{"compound": "Cl1 Eu6 I2 N3", "space_group": "P-3m1", "method": "r2SCAN meta-GGA", "ρ [g/cc]": 7.31, "energy relative to competing phases [meV/atom]": 8, "cohesive energy [eV atom⁻¹]": 4.12, "D(EF) [per eV per atom]": 0.54}
{"compound": "As1 Co2 O6", "space_group": "Pnnm", "method": "r2SCAN+U", "mean atomic volume [Å³ per atom]": 9.2}
{"compound": "Al3 Na4 O14 Si3", "space_group": "P1", "method": "r2SCAN meta-GGA", "remark": "the magnetic order is undecided", "total magnetic moment per atom [μB/atom]": 0.04}
{"compound": "Au3 Cu1 S2", "space_group": "C2/c", "method": "r2SCAN meta-GGA", "formation energy [eV atom⁻¹]": -0.13}
{"compound": "Ba1 O4 Sm2", "space_group": "Pnma", "method": "r2SCAN+rVV10", "remark": "4f levels left out", "calculated direct gap Eg^dir [eV]": 3.63}
{"compound": "B4 Dy1 Mo1", "space_group": "Pbam", "method": "r2SCAN meta-GGA", "ρ [g/cc]": 7.91, "energy relative to competing phases [meV/atom]": -43}
{"compound": "GdPd3Te6", "space_group": "R-3", "method": "r2SCAN+rVV10", "formation energy [eV atom⁻¹]": -0.52}
{"compound": "As4 Co1 Cr3 Sr2", "space_group": "C2/m", "method": "r2SCAN meta-GGA", "total magnetic moment per atom [μB/atom]": 0.90}
{"compound": "Ca2 Cu1 Mn1 Si2", "space_group": "P4/nmm", "method": "r2SCAN meta-GGA", "maximum atomic magnetic moment μ_max [μ_B]": 3.73, "volume magnetization μ0M [T]": 0.00, "magnitude of the spin polarisation of the Fermi-level density of states [%]": 0.0, "energy advantage of parallel spin alignment over the best alternative arrangement [meV per magnetic atom]": -303}
{"compound": "CsNaO2", "space_group": "Pmmn", "method": "r2SCAN meta-GGA", "formation energy [eV atom⁻¹]": -1.12}
{"compound": "LiPtAl2", "space_group": "Fm-3m", "method": "r2SCAN meta-GGA", "formation energy [eV atom⁻¹]": -0.89}
{"compound": "K1 Mg1 P1", "space_group": "P4/nmm", "method": "HSEsol", "calculated direct gap Eg^dir [eV]": 2.58, "ρ [g/cc]": 2.14, "energy relative to competing phases [meV/atom]": -170}